Sr2TiPtO6 (space group I4/m) by GW (G₀W₀@PBEsol) -> calculated band gap 2.60 eV
ordered Ga0.5Al0.5N (space group P3m1) by LDA -> electron effective mass 0.25 m_e
Bi4Se4IBr2Cl (space group Cm) by rVV10 -> bulk modulus 22 GPa
ordered Mg0.25Zn0.25Cd0.25Hg0.25Se (space group I-4) by HSE06 -> lowest optical phonon at the zone centre (negative if imaginary) 41.81 cm⁻¹